We ran PBEsol on HSE06 geometries on Fe on Ga's site next to Zr on Ga's site in beta-Ga2O3 [C2/m] (charge +1, spin 5/2, on the Ga site with 6 O at a mean 2.00 Å and the Ga site with 6 O at a mean 2.00 Å, about C1 symmetry, nucleus: Zr with 6 O at 2.01 to 2.17 Å, part of the defect, 3.13 Å from the atom with the most spin) (remark: hardly checked against measurements for such a metal; the isotropic part is numerically unsure by about 3 MHz; the isotropic part lacks core polarization) and found that its isotropic ⁹¹Zr hyperfine coupling a is -2.19 MHz. We ran r2SCAN on HSE06 geometries on a complex of a Si-for-Zr substitution and a Sr-for-Zr substitution in monoclinic zirconium(IV) oxide [P2_1/c, #14] (charge -1, spin 1/2, about C1 symmetry, nucleus: Zr with 7 O at 2.07 to 2.28 Å, 2.17 Å from the atom with the most spin) (remark: this charge is never the stable one; the isotropic part is numerically unsure by about 3 MHz; the isotropic part lacks core polarization; in a test radical the isotropic part was over 25% off the all-electron value) and found that its isotropic ⁹¹Zr hyperfine coupling a is 6.40 MHz. When an Au-for-Hf substitution in HfZrO4 (hafnium zirconate) [Pc, #7] (polar orthorhombic phase, Hf and Zr in alternate (001) planes, charge -2, spin 1/2, about C1 symmetry, nucleus: Zr with 7 O at 2.05 to 2.23 Å, 3.44 Å from the atom with the most spin) is calculated with r2SCAN on HSE06 geometries (remark: hardly checked against measurements for such a metal; the isotropic part is numerically unsure by about 3 MHz; the isotropic part lacks core polarization; in a test radical the isotropic part was over 25% off the all-electron value), the isotropic ⁹¹Zr hyperfine coupling a is 2.95 MHz. When a complex of a Ge-for-Y substitution and a Zr-for-Y substitution in bixbyite yttrium sesquioxide (charge +1, spin 1/2, on the Y site with 6 O at a mean 2.28 Å and the Y site with 6 O at a mean 2.28 Å, about C1 symmetry, nucleus: Zr with 6 O at 2.00 to 2.21 Å, part of the defect, 3.87 Å from the atom with the most spin) is calculated with PBEsol on HSE06 geometries (remark: this charge is never the stable one; the isotropic part is numerically unsure by about 3 MHz; the isotropic part lacks core polarization), the isotropic ⁹¹Zr hyperfine coupling a is 1.06 MHz.